| compound | method | result |
|---|---|---|
| diamond NV⁻ (cap Si, back Si, ε = (0, 0, −1)%, [¹³C] = 1.15%, [²⁹Si] = 4.7%) | VASP (HSE06) and PyCCE | isotropic hyperfine coupling of ¹³C at C1 124 MHz; average number of nuclear-spin memories per center 0.409; spin dephasing time T_2* 2.17 µs |
| NV⁻ in 3C-SiC with back Sn at (−0.7, −0.7, 0)% strain, 3% ¹³C and 6% ²⁹Si | Our DFT code (PBE, 216 sites) and PyCCE | isotropic hyperfine coupling of ¹³C at C1 81.7 MHz; average number of nuclear-spin memories per center 0.928; spin dephasing time T_2* 0.443 µs; T_2 0.978 ms |